MACE-MPA-0 (machine-learned potential) gives the (010) YHOS surface [P21/m] (5.8 Å thin film) an E_surf of 0.74 J m-2.
PBEsol gives the (001) Ti2AlO5 surface [Cmcm] (9.7 Å thin film) a mean density of states in a window of roughly ±0.2 eV centred on EF of 0.566 states/eV per atom.